amorphous InGaZnO₄ cooled from the melt at 3 K/ps, O atom (bonded to 2 Ga and 1 Zn; 3.92 Å from the defect) at an O vacancy holding one H (charge +1; as H on metal; the missing O was bonded to 2 In and 1 Zn; nearest metals Zn at 2.1 Å, In at 2.1 Å, In at 2.1 Å, Ga at 3.0 Å and Zn at 3.5 Å) by DFT (r2SCAN) (remark: such values missed their lab check; a learned potential made the glass; the sign means little, as η is near 1) -> ¹⁷O NMR quadrupolar coupling parameter C_Q 4.79 MHz, asymmetry parameter η of the electric field gradient tensor 0.96